First-principles data

formula; space group; system; method; calculated energy band gap [eV]; experiment
SiC; No. 156; +3% uniaxial strain along [11-20], other dimensions held; HISS; 2.90; unstrained SiC (phase not stated): band gap 3.23 eV (one of several polytypes)
CsVOBrCl3; No. 1; +2% biaxial strain in the (100) plane; DFT-HSE06; 2.25; -